low-density a-InGaZnO4 (4.75 g/cm³) with interstitial O, at a site where it rests at charge 0 as a peroxide ion, with O bonded to Ga at 1.86 Å, and O bonded to Zn at 1.97 Å, In at 2.14 Å / r²SCAN (remark: a learned potential made the glass; not checked against measurements, and a related check on crystals missed; one site in one model) / ε(0/2-) − Ev 0.62 eV